Calculated properties

## ScCu<sub>2</sub>InO<sub>4</sub> [P-3m1], +1% equibiaxial strain in (0001)
DFT-PBEsol results
remark: without LO-TO splitting
highest phonon wavenumber at q = 0 (without LO–TO splitting): 727 cm^-1

## Mg<sub>2</sub>CdIn<sub>2</sub>SiO<sub>8</sub> [Cm]
DFT-r2SCAN results
remark: doubtful
direction-averaged hole mass m<sub>h</sub> (harmonic mean): 2.364 m0